When pyrite-type IrO2 ((111) in-plane biaxial strain of +1%) is calculated with PBEsol, the a-axis length is 4.883 angstrom, the ρ is 12.79 g/cm3, the ⟨dNN⟩ is 1.992 angstrom, the min. Ir–1NN distance is 1.987 angstrom, the maximum first-shell Ir–neighbour separation r_max is 2.009 angstrom and the strain perpendicular to the (111) plane is -0.745 %. Measurements on unstrained IrO2 (P42/mnm) find a density of 11.7 g/cm³. We ran PBEsol on PbZrO2Se (space group P4/mmm) and found that its a-axis length is 4.141 angstrom, its unit cell dimension c is 5.426 angstrom, its ρ is 7.307 g/cm3, its ⟨dNN⟩ is 2.370 angstrom, its min. Se–1NN distance is 2.713 angstrom and its maximum first-shell Se–neighbour separation r_max is 2.928 angstrom. We ran r2SCAN+D3(BJ) on W2Mo2S3Te5 (space group Pm) (-0.75% uniaxial strain along [100]) and found that its a-axis length is 5.791 angstrom, its lattice parameter b is 3.394 angstrom, its unit cell dimension c is 14.00 angstrom, its ρ is 7.814 g/cm3, its ⟨dNN⟩ is 2.529 angstrom and its min. W–1NN distance is 2.386 angstrom. We ran r2SCAN on Sn2PbSi (space group R3m) (uniaxial strain ε = +2% along [0001]) and found that its a-axis length is 4.506 angstrom, its unit cell dimension c is 22.60 angstrom, its ρ is 5.925 g/cm3, its ⟨dNN⟩ is 2.701 angstrom, its min. Pb–1NN distance is 2.746 angstrom and its maximum first-shell Pb–neighbour separation r_max is 2.957 angstrom. We ran PBEsol on GaAl3P3As (space group Cm) (-1% biaxial strain in the (001) plane) and found that its a-axis length is 12.80 angstrom, its lattice parameter b is 3.861 angstrom, its unit cell dimension c is 6.800 angstrom, its ρ is 3.191 g/cm3, its ⟨dNN⟩ is 2.364 angstrom and its min. Al–1NN distance is 2.355 angstrom. We ran PBEsol on Pt3Ni3GeSi2 (space group I-4m2) ((001) in-plane biaxial strain of +0.75%) and found that its a-axis length is 3.805 angstrom, its unit cell dimension c is 17.75 angstrom, its ρ is 11.51 g/cm3, its ⟨dNN⟩ is 2.380 angstrom, its min. Si–1NN distance is 2.353 angstrom and its maximum first-shell Si–neighbour separation r_max is 2.390 angstrom. We ran r2SCAN+D3(BJ) on AuGaNI (space group R3m) and found that its a-axis length is 3.159 angstrom, its unit cell dimension c is 29.33 angstrom, its ρ is 8.010 g/cm3 and its ⟨dNN⟩ is 2.493 angstrom. When CsNiZn3F9 (space group P-6c2) is calculated with PBE+U, the a-axis length is 7.467 angstrom and the unit cell dimension c is 11.08 angstrom. When Pd2GeSi (space group P21/m) is calculated with PBEsol, the a-axis length is 5.667 angstrom, the lattice parameter b is 3.474 angstrom, the unit cell dimension c is 6.175 angstrom, the ρ is 8.568 g/cm3, the ⟨dNN⟩ is 2.451 angstrom and the cell angle beta (conventional cell) is 90.09 °. We ran r2SCAN on BeLa2Sb2Te (space group P-6m2) (3 GPa) and found that its a-axis length is 4.625 angstrom, its unit cell dimension c is 11.74 angstrom, its ρ is 5.025 g/cm3, its ⟨dNN⟩ is 2.707 angstrom, its min. Te–1NN distance is 3.394 angstrom and its maximum first-shell Te–neighbour separation r_max is 3.394 angstrom. We ran r2SCAN on Ti3MoSi3Ge (space group Pm) (uniaxial strain ε = -2% along [100]) and found that its a-axis length is 4.372 angstrom, its lattice parameter b is 3.546 angstrom, its unit cell dimension c is 7.544 angstrom, its ρ is 5.628 g/cm3, its ⟨dNN⟩ is 2.574 angstrom and its min. Ge–1NN distance is 2.624 angstrom. When HfZr5N6 (space group P-6m2) is calculated with r2SCAN, the a-axis length is 3.177 angstrom, the unit cell dimension c is 16.44 angstrom, the ρ is 8.303 g/cm3 and the ⟨dNN⟩ is 2.285 angstrom.